First-principles data

When tetragonal Ba₂ZrTiO₆ (barium zirconium titanium oxide) in P4/mmm is calculated with optB88-vdW (remark: doubtful: it includes the strain energy of another functional's geometry), the energy of mixing ΔE_mix (reference states: BaTiO₃ and BaZrO₃, both in space group Pm3̄m) is 9.168 meV per atom.